1. YTiRh2H12 (space group R-3m): DFT-r2SCAN formation energy from the elements -0.20 eV/atom
2. VIn2AsSe6 (space group P21/m): r²SCAN+rVV10 formation energy from the elements -0.55 eV/atom
3. VAlSeS3 (space group P-1): r²SCAN+rVV10 formation energy from the elements -0.93 eV/atom
4. InSnSb (space group P3m1): r²SCAN+rVV10 formation energy from the elements -0.02 eV/atom
5. BeNiHfS4 (space group Pnma), no spin: r²SCAN+rVV10 formation energy from the elements -1.09 eV/atom
6. Zn2MnBaGeAs (space group Cmcm): DFT-r2SCAN formation energy from the elements -0.56 eV/atom
7. Mg4Se3S (space group R3m): r²SCAN+rVV10 formation energy from the elements -1.49 eV/atom
8. In4CdI4Br2 (space group P4/mnc): HSEsol formation energy from the elements -0.62 eV/atom